Computed values

tetragonal TaPd₇ (I4/mmm, no. 139), +3% biaxial (110) strain at constant perpendicular cell length / r2SCAN / density of electronic states g(E) within roughly 0.2 eV on either side of the Fermi level 0.427 states/eV per atom / average of the two in-plane principal stresses (tension taken as positive) 11.25 GPa
tetragonal Sc₃CoAg₂ (P4/mmm, no. 123) / PBEsol / cell volume per atom 17.7 A^3/atom
tetragonal CrPt₁₂Zn₃ (P4/mmm, no. 123) / PBEsol / net spin moment 0.12 Bohr magnetons per atom
tetragonal Sn₂Zn₂SeTe₃ (I4/mmm, no. 139) / PBEsol / E_f -0.21 eV per atom
cubic Ru₂₁B₆Sn₂ (Fm3̄m, no. 225), constrained to the Co₂₁B₆Sn₂ lattice / PBEsol / density of electronic states g(E) within roughly 0.4 eV on either side of the Fermi level 0.741 states/eV per atom
tetragonal AgNaIn₂S₄ (I4̄2m, no. 121) / PET-OMat-S (machine-learned potential) / bulk modulus B 43 GPa
orthorhombic AgBiSb₂Te₄ (Cmmm, no. 65) / AM05 / density of electronic states g(E) within roughly 0.4 eV on either side of the Fermi level 0.440 states/eV per atom
orthorhombic Mn₃Fe₂Co₂ (Fmmm, no. 69), at 6 gigapascals / PBEsol / density of electronic states g(E) within roughly 0.2 eV on either side of the Fermi level 1.598 states/eV per atom / spin polarization around the Fermi energy 5.04 % / maximum spin magnetic moment on a single atom 2.181 μ_B
Co4PtNi3 (C2/m), -0.75% biaxial strain in the (100) plane / MACE-MPA-0 (machine-learned potential) / cell volume per atom 11.6 A^3/atom
CaZn2O3 (Immm) / r2SCAN / harmonic average of the effective mass of holes over crystal directions 1.140 m₀ / G_Hill 56.51 GPa / VRH-averaged elastic modulus E 149.3 GPa / ν (Hill average) 0.321 / longitudinal sound speed in the polycrystalline material 6.377 km s⁻¹
cubic LiVRuSi (F4̄3m, no. 216) / PBEsol / E_f -0.52 eV per atom
monoclinic Cu₂WS₅ (C2/m, no. 12) / PBEsol / E_f -0.17 eV per atom
rhombohedral Y₄HfZr₃O₁₄ (R3̄m, no. 166), biaxially strained by -1.5% in the (0001) plane / r2SCAN / ε⊥ (normal to the (0001) plane) 1.150 %
MgZn5S6 (C222), -3% uniaxial strain along [001] / r2SCAN / harmonic average of the effective mass of holes over crystal directions 0.487 m₀ / optical transition energy (median) 6.932 eV / total energy per atom referenced to zero strain 3.160 meV atom⁻¹ / uniaxial tensile stress (negative in compression) -1.541 GPa
hexagonal Ga₆IrTeSe (P6̄2m, no. 189) / PBEsol (remark: doubtful) / density of electronic states g(E) within roughly 0.4 eV on either side of the Fermi level 0.318 states/eV per atom
trigonal CsScHgF₆ (P312, no. 149) / HSE06 / calculated minimum vertical band gap 5.401 eV
B1 yttrium nitride, biaxially strained by -1.5% in the (111) plane / evGW0@r2SCAN / calculated E_gap 0.79 eV; vs expt.: unstrained YN (Fm-3m): band gap 1.5 eV
tetragonal WO₃ (tungsten trioxide) (P4̄2₁m, no. 113), ε_[001] = -0.8%, uniaxial / PBEsol / calculated E_gap 1.17 eV; vs expt.: unstrained WO3 (phase not stated): band gap 2.7 eV (indirect, approximate)
monoclinic CuSb (P2₁/m, no. 11), at 4 gigapascals / HSE06 / calculated E_gap 0.00 eV
CdCoF5 (Immm) / r2SCAN / cell volume per atom 14.2 A^3/atom
orthorhombic ZrPdSi (Pnma, no. 62) / WC (remark: doubtful: it includes the strain energy of another functional's geometry) / E_f -1.07 eV per atom
GeSb₂Te₄ (GST124), 2D slab, uniaxially strained by -1% along a shortest lattice vector / MACE-MPA-0 (machine-learned potential) / total energy per atom referenced to zero strain 0.408 meV atom⁻¹ / 2D uniaxial stress σ (positive in tension) -0.579 N/m
tetragonal CoPt₄Ge₃ (I4/mmm, no. 139) / PET-OMat-S (machine-learned potential) / Γ-point frequency of the computational cell's topmost phonon branch 196.2 cm-1
orthorhombic Li₃NpS₄ (Pmmm, no. 47) / PBEsol / net spin moment 0.25 Bohr magnetons per atom